First-principles data

formula	case	functional	remark	ΔE_uptake of the ligand [eV]
SrF2(111)	reaction SrI* + F* + HI(g) → SrI2* + HF(g) at a top Sr atom (originally bonded to 7 F), 1.29 nm² cell	RPBE//r2SCAN+rVV10	not checked against measurements; a state may be metastable	0.26
LaCl3 (10-10)	reaction LaH* + Cl* + H2(g) → LaH2* + HCl(g) at a top La atom (originally bonded to 8 Cl), cell area 1.96 nm²	RPBE//r2SCAN+rVV10	not checked against measurements	1.67
NiCl2(10-14) with one added NiCl2 unit	reaction Ni* + THF(g) → Ni(THF)* at the added Ni atom (originally bonded to 4 Cl), 1.44 nm² cell	RPBE//r2SCAN+rVV10	not checked against measurements; its electronic state is in doubt	-0.29
MnCl2(10-14)	reaction Mn* + Cl* + HBr(g) → MnBr* + HCl(g) at a top Mn atom (originally bonded to 5 Cl), 1.58 nm² cell	rev-vdW-DF2//r2SCAN+rVV10	not checked against measurements	-0.10
HfF4(-111)	reaction Hf(C2H5)3* + F* + Zn(C2H5)2(g) → Hf(C2H5)4* + ZnF(C2H5)(g) at a top Hf atom (originally bonded to 6 F), 1.78 nm² cell	r2SCAN+rVV10	not checked against measurements	1.71
six-coordinate site of α-AlF3(01-12)	reaction Al(NH2)2* + F* + NH3(g) → Al(NH2)3* + HF(g) at a top Al atom (originally bonded to 6 F), cell area 1.92 nm²	r2SCAN+rVV10	not checked against measurements	0.85
LaF3 (0001)	reaction La(SCH3)* + F* + CH3SH(g) → La(SCH3)2* + HF(g) at a top La atom (originally bonded to 9 F), cell area 1.33 nm²	ωB97M-V//r2SCAN+rVV10	not checked against measurements	0.66
LiF (100)	reaction Li* + N2H4(g) → Li(N2H4)* at a top Li atom (originally bonded to 5 F), cell area 1.18 nm²	HSE06-D3(BJ)//r2SCAN+rVV10	not checked against measurements	-0.56
CuCl (110)	reaction Cu* + Cl* + CH3OH(g) → Cu(OCH3)* + HCl(g) at a top Cu atom (originally bonded to 3 Cl), cell area 1.60 nm²	ωB97M-V//r2SCAN+rVV10	not checked against measurements; the whole slab distorted, so it may not be the real surface	1.04
ZnF2 (110)	reaction Zn* + F* + Htfac(g) → Zn(tfac)* + HF(g) (tfac = trifluoroacetylacetonate) at a top Zn atom (originally bonded to 5 F), cell area 1.65 nm²	RPBE//r2SCAN+rVV10	not checked against measurements	0.53
GaF3(01-12) with one added GaF3 unit	reaction Ga* + F* + HCOOH(g) → Ga(HCOO)* + HF(g) at the added Ga atom (originally bonded to 6 F), 2.01 nm² cell	ωB97M-V//r2SCAN+rVV10	not checked against measurements; a state may be metastable	-0.68
fluorinated (0001)-oriented alpha-phase Al2O3, fluorine areal density 10.2×10¹⁴ cm⁻²	reaction Al(NMe2)* + F* + Ga(NMe2)3(g) → Al(NMe2)2* + GaF(NMe2)2(g) at a top Al atom (originally bonded to 3 F and 3 O), for a reconstructed variant of the surface, lateral cell area 1.37 nm²	r2SCAN+rVV10	not checked against measurements; the surface has many rebuilt forms, and lower ones may exist	-0.48
fluorinated bixbyite Y2O3(111) with 3.1 F/nm²	reaction Y* + F* + SiH4(g) → YH* + SiH3F(g) at a top Y atom (originally bonded to 3 O and 3 F), cell area 1.94 nm²	r2SCAN+rVV10	not checked against measurements	1.32
fluorinated bixbyite In2O3(111), with 3.4 F per nm²	reaction In* + F* + H2O(g) → In(OH)* + HF(g) at a top In atom (originally bonded to 3 O and 3 F), 1.78 nm² cell	ωB97M-V//r2SCAN+rVV10	not checked against measurements	0.12
3/4-ML F-covered GaN(0001) (ML = one F per top Ga)	reaction Ga* + F* + C2H6(g) → Ga(C2H5)* + HF(g) at a top Ga atom (originally bonded to 3 N and 3 F), cell area 1.40 nm²	ωB97M-V//r2SCAN+rVV10	not checked against measurements; the polar slab has an unscreened field	0.73
CaF2 (111)	reaction CaI* + F* + SiI4(g) → CaI2* + SiFI3(g) at a top Ca atom (originally bonded to 7 F), cell area 1.52 nm²	rev-vdW-DF2//r2SCAN+rVV10	not checked against measurements; a state may be metastable	-0.36
fluorinated m-HfO2(-111) with 18.3 F/nm²	reaction Hf(CH3COO)2* + F* + CH3COOH(g) → Hf(CH3COO)3* + HF(g) at a top Hf atom (originally bonded to 6 F; already out on the surface, 6.3 Å from its lattice site), for a reconstructed variant of the surface, lateral cell area 1.31 nm²	ωB97M-V//r2SCAN+rVV10	not checked against measurements; includes a rearrangement of the surface; the last uptake includes an O atom's return to its site; the surface has many rebuilt forms, and lower ones may exist; the surface is metastable, as it has a lower form	-0.38
Fe(110) with a single adatom	reaction Fe* + Hhfac(g) → Fe(hfac)* + 0.5 H2(g) at the added Fe atom (originally bonded to 4 Fe), cell area 1.44 nm²	rev-vdW-DF2//r2SCAN+rVV10	not checked against measurements	-2.50
fluorinated rutile SnO2(110), with 9.3 F per nm²	reaction Sn(CH3)2* + F* + Al(CH3)3(g) → Sn(CH3)3* + AlF(CH3)2(g) at a top Sn atom (originally bonded to 5 O and 1 F), 1.29 nm² cell	RPBE//r2SCAN+rVV10	not checked against measurements; a state may be metastable; sensitive to the slab's thickness	-1.04
bare bixbyite-type Sc2O3(111)	reaction Sc(OCH3)* + CH3OH(g) → Sc(OCH3)2* + H* (on O) at a top Sc atom (originally bonded to 5 O), cell area 1.67 nm²	rev-vdW-DF2//r2SCAN+rVV10	not checked against measurements; a state may be metastable	-1.24
HfF4(100)	reaction Hf* + N2H4(g) → Hf(N2H4)* at a top Hf atom (originally bonded to 6 F), 1.52 nm² cell	ωB97M-V//r2SCAN+rVV10	not checked against measurements	-2.06
clean hexagonal La2O3(0001) surface	reaction LaCl3(NH3)* + NH3(g) → LaCl3(NH3)2* at a top La atom (originally bonded to 6 O), cell area 1.20 nm²	rev-vdW-DF2//r2SCAN+rVV10	not checked against measurements; a state may be metastable	-0.34
fivefold site on the (100) surface of ScF3	reaction ScI* + F* + HI(g) → ScI2* + HF(g) at a top Sc atom (originally bonded to 5 F), cell area 1.62 nm²	ωB97M-V//r2SCAN+rVV10	not checked against measurements; a state may be metastable; includes a rearrangement of the surface	0.12
β-PbF2(111) surface	reaction Pb* + CO(g) → Pb(CO)* at a top Pb atom (originally bonded to 7 F), cell area 1.35 nm²	HSE06-D3(BJ)//r2SCAN+rVV10	not checked against measurements; a state may be metastable	1.50